Calculated properties

HSE06 gives the v(N)–H(i) center in wurtzite AlN (P6_3mc, hexagonal) (remark: the atom fills the vacancy) an E(+2/0) - E_VBM of 3.18 eV and an E_CBM - E(+2/0) of 2.42 eV. PBE0 predicts that C on O's site next to interstitial F in monoclinic ZrO2 (P21/c) (remark: C_O–F_i(+4) can rearrange into a lower defect; C_O–F_i(+3) can rearrange into a lower defect; C_O–F_i can rearrange into a lower defect) has an E(+4/+3) - E_VBM of 2.35 eV. HSE06 gives H(i) in Hg2P2O7·2H2O (P-1, triclinic) an E(+1/-1) - E_VBM of 3.21 eV and an E_CBM - E(+1/-1) of 0.56 eV. DD-RSH-CAM predicts that F(Se) in SiSeS (Cmmm, orthorhombic) has an E(+1/0) - E_VBM of 1.66 eV, an E_CBM - E(+1/0) of 2.14 eV, an E(0/-1) - E_VBM of 2.66 eV and an E_CBM - E(0/-1) of 1.14 eV. HSE06 gives H(i) in clinoenstatite (MgSiO3) (P2_1/c, monoclinic) an E(+1/-1) - E_VBM of 4.64 eV and an E_CBM - E(+1/-1) of 2.10 eV. r²SCAN predicts that the F(O)–v(Hf) center in hafnon (HfSiO4) (remark: the host may rearrange around F_O–v_Hf(+2); a lower state of F_O–v_Hf(+2) may be missing; the host may rearrange around F_O–v_Hf(+1)) has an E(+2/+1) - E_VBM of 0.15 eV. PBE0 predicts that F on O's site next to Mg on Hf's site in monoclinic HfO2 (P21/c) (remark: the host may rearrange around F_O–Mg_Hf(+1)) has an E(+1/-1) - E_VBM of 1.45 eV. r²SCAN with HSE06 band edges gives Li(Sr) in Sr2ZnO3 (Pnma, orthorhombic) (4c lattice site at (0.22, 0.25, 0.95) in reduced coordinates) (remark: further charges may be stable) an E(0/-1) - E_VBM of 0.94 eV and an E_CBM - E(0/-1) of 3.35 eV. HSE06 predicts that Ge(As) in Ti2Ir2BiAs (Pm, monoclinic) (site at 0.99 0 0.51, multiplicity 1, Wyckoff letter a) has an E(0/-1) - E_VBM of 0.01 eV and an E_CBM - E(0/-1) of 1.23 eV. HSE06 predicts that the Sn(Ga)–H(i) center in hexagonal GaN has an E(+2/0) - E_VBM of 2.10 eV and an E_CBM - E(+2/0) of 1.10 eV. r²SCAN+rVV10 with HSE06 band edges predicts that I on Se's site in BaAsSe3 (P21/c) (site 4e at 0.36 0.5 0.27) has an E(+1/0) - E_VBM of 1.27 eV, an E_CBM - E(+1/0) of 1.14 eV, an E(0/-1) - E_VBM of 1.40 eV and an E_CBM - E(0/-1) of 1.02 eV. r²SCAN with HSE06 band edges gives W vacancy in Bi2W2O9 (Pbcn) an E(-1/-2) - E_VBM of 1.55 eV, an E_CBM - E(-1/-2) of 2.01 eV, an E(-2/-3) - E_VBM of 2.10 eV and an E_CBM - E(-2/-3) of 1.47 eV.